compound; case; theory; remark; result
(0001) face of beta-Si3N4 carrying 6.0 silicon-hydrogen bonds and 6.0 NH groups per square nanometre; HfCl4 adsorbed, A = 1.50 nm² per cell; transition-state theory on HSE06-D3(BJ)//r2SCAN+rVV10; not checked against measurements; "Arrhenius Ea for molecular desorption at 250 °C 0.78 eV; log10 k_des (k_des in s⁻¹) for desorption of the intact molecule at 150 °C 7.0; log10 k_des (k_des in s⁻¹) for desorption of the intact molecule at 250 °C 8.8; log10 k_des (k_des in s⁻¹) for desorption of the intact molecule at 350 °C 10.0; log10 k_des (k_des in s⁻¹) for desorption of the intact molecule at 450 °C 10.8"
bare Cu(111); "RuO4 adsorbed on a full inhibitor layer of ethanol (bound by EtOH → C2H5O* + ½ H2; 4.7 per nm²), less one molecule per cell,, 1.48 nm² cell"; transition-state theory on rev-vdW-DF2//r2SCAN+rVV10; "not checked against measurements; the inhibitors move aside, over an unknown barrier; with estimated vibrations"; "Arrhenius Ea for molecular desorption at 250 °C 2.77 eV; log10 k_des (k_des in s⁻¹) for desorption of the intact molecule at 150 °C -16.0; log10 k_des (k_des in s⁻¹) for desorption of the intact molecule at 250 °C -9.7; log10 k_des (k_des in s⁻¹) for desorption of the intact molecule at 350 °C -5.4"
amorphous TiO2 with 4.1 OH per nm²; "MoCl5 adsorbed on a full inhibitor layer of acetylacetone (enol) (bound by Hacac + OH* → C5H7O2* + H2O; 2.0 per nm²), 1.46 nm² cell"; transition-state theory on rev-vdW-DF2//r2SCAN+rVV10; "not checked against measurements; one patch of a glass that a learned potential made; with estimated vibrations"; "Arrhenius Ea for molecular desorption at 400 °C 0.60 eV; log10 k_des (k_des in s⁻¹) for desorption of the intact molecule at 250 °C 10.7; log10 k_des (k_des in s⁻¹) for desorption of the intact molecule at 400 °C 12.1; log10 k_des (k_des in s⁻¹) for desorption of the intact molecule at 550 °C 12.9"
clean (110) facet of Mo; "bis(ethylcyclopentadienyl)ruthenium adsorbed on a full inhibitor layer of pyridine (bound by pyridine → C5H4N* + ½ H2; 4.6 per nm²), less one molecule per cell,, A = 1.54 nm² per cell"; transition-state theory on r2SCAN+rVV10; "not checked against measurements; with estimated vibrations"; "Arrhenius Ea for molecular desorption at 250 °C 0.75 eV; log10 A (s⁻¹), molecular desorption, 250 °C 18.2; log10 k_des (k_des in s⁻¹) for desorption of the intact molecule at 150 °C 9.3; log10 k_des (k_des in s⁻¹) for desorption of the intact molecule at 250 °C 11.1; log10 k_des (k_des in s⁻¹) for desorption of the intact molecule at 350 °C 12.2"
clean (110) facet of W; "bis(ethylcyclopentadienyl)ruthenium adsorbed on a full inhibitor layer of butanal (bound by butanal → C4H7O* + ½ H2; 4.0 per nm²), less one molecule per cell,, A = 1.48 nm² per cell"; transition-state theory on r2SCAN+rVV10; "not checked against measurements; with estimated vibrations"; "Arrhenius Ea for molecular desorption at 250 °C 0.87 eV; log10 A (s⁻¹), molecular desorption, 250 °C 18.2; log10 k_des (k_des in s⁻¹) for desorption of the intact molecule at 150 °C 7.9; log10 k_des (k_des in s⁻¹) for desorption of the intact molecule at 250 °C 9.9; log10 k_des (k_des in s⁻¹) for desorption of the intact molecule at 350 °C 11.2"
clean TiN (100) facet; aniline adsorbed, A = 1.16 nm² per cell; transition-state theory on optB88-vdW//r2SCAN+rVV10; not checked against measurements; "Arrhenius Ea for molecular desorption at 250 °C 1.21 eV; log10 k_des (k_des in s⁻¹) for desorption of the intact molecule at 150 °C 3.2; log10 k_des (k_des in s⁻¹) for desorption of the intact molecule at 250 °C 6.0; log10 k_des (k_des in s⁻¹) for desorption of the intact molecule at 350 °C 7.9; log10 k_des (k_des in s⁻¹) for desorption of the intact molecule at 450 °C 9.2"
clean (0001) facet of Ru; "RuO4 adsorbed on a full inhibitor layer of 1,3-dimethylimidazol-2-ylidene (bound by IMe → C5H7N2* + ½ H2; 3.8 per nm²), less one molecule per cell,, A = 1.57 nm² per cell"; transition-state theory on r2SCAN+rVV10; "not checked against measurements; with estimated vibrations"; "Arrhenius Ea for molecular desorption at 250 °C 4.91 eV; log10 A (s⁻¹), molecular desorption, 250 °C 17.7; log10 k_des (k_des in s⁻¹) for desorption of the intact molecule at 150 °C -40.8; log10 k_des (k_des in s⁻¹) for desorption of the intact molecule at 250 °C -29.6; log10 k_des (k_des in s⁻¹) for desorption of the intact molecule at 350 °C -22.0"
amorphous SiO2 with 4.1 OH/nm²; "Mo(CO)6 adsorbed on a full inhibitor layer of pivalic acid (bound by tBuCOOH + OH* → C5H9O2* + H2O; 2.8 per nm²), A = 1.45 nm² per cell"; transition-state theory on optB88-vdW//r2SCAN+rVV10; "not checked against measurements; one patch of a glass that a learned potential made; the slab has a lower form; with estimated vibrations"; "Arrhenius Ea for molecular desorption at 250 °C 0.63 eV; log10 k_des (k_des in s⁻¹) for desorption of the intact molecule at 150 °C 8.9; log10 k_des (k_des in s⁻¹) for desorption of the intact molecule at 250 °C 10.4; log10 k_des (k_des in s⁻¹) for desorption of the intact molecule at 350 °C 11.3"
amorphous Al2O3 with 7.2 OH/nm²; WF6 adsorbed, A = 1.11 nm² per cell; transition-state theory on r2SCAN+rVV10; "not checked against measurements; includes a surface proton's move; one patch of a glass that a learned potential made; the slab has a lower form"; "Arrhenius Ea for molecular desorption at 250 °C 1.83 eV; log10 A (s⁻¹), molecular desorption, 250 °C 18.6; log10 k_des (k_des in s⁻¹) for desorption of the intact molecule at 150 °C -3.2; log10 k_des (k_des in s⁻¹) for desorption of the intact molecule at 250 °C 0.9; log10 k_des (k_des in s⁻¹) for desorption of the intact molecule at 350 °C 3.8; log10 k_des (k_des in s⁻¹) for desorption of the intact molecule at 450 °C 5.8"
hydroxylated m-ZrO2(-111) surface (4.5 bridging OH/nm²); Mo(CO)6 adsorbed, A = 1.33 nm² per cell; transition-state theory on optB88-vdW//r2SCAN+rVV10; not checked against measurements; "Arrhenius Ea for molecular desorption at 250 °C 0.62 eV; log10 k_des (k_des in s⁻¹) for desorption of the intact molecule at 150 °C 9.7; log10 k_des (k_des in s⁻¹) for desorption of the intact molecule at 250 °C 11.1; log10 k_des (k_des in s⁻¹) for desorption of the intact molecule at 350 °C 12.0; log10 k_des (k_des in s⁻¹) for desorption of the intact molecule at 450 °C 12.7"
Cu2O(100) with a bridging OH density of 5.6 nm⁻², as a model of the native oxide on Cu; isopropoxodimethylaluminium adsorbed, A = 1.43 nm² per cell; transition-state theory on r2SCAN+rVV10; "not checked against measurements; includes a rearrangement of the surface"; "Arrhenius Ea for molecular desorption at 250 °C 1.81 eV; log10 A (s⁻¹), molecular desorption, 250 °C 20.0; log10 k_des (k_des in s⁻¹) for desorption of the intact molecule at 150 °C -1.5; log10 k_des (k_des in s⁻¹) for desorption of the intact molecule at 250 °C 2.6; log10 k_des (k_des in s⁻¹) for desorption of the intact molecule at 350 °C 5.4; log10 k_des (k_des in s⁻¹) for desorption of the intact molecule at 450 °C 7.4"
wurtzite CoO(0001) with 5.7 bridging OH per nm² (a model of native cobalt oxide); "tetrakis(dimethylamido)hafnium adsorbed on a full inhibitor layer of aniline (bound by aniline + OH* → C6H6N* + H2O; 3.6 per nm²), A = 1.40 nm² per cell"; transition-state theory on HSE06-D3(BJ)//r2SCAN+rVV10; "not checked against measurements; with estimated vibrations"; "Arrhenius Ea for molecular desorption at 250 °C 0.76 eV; log10 k_des (k_des in s⁻¹) for desorption of the intact molecule at 150 °C 10.0; log10 k_des (k_des in s⁻¹) for desorption of the intact molecule at 250 °C 11.8; log10 k_des (k_des in s⁻¹) for desorption of the intact molecule at 350 °C 12.9"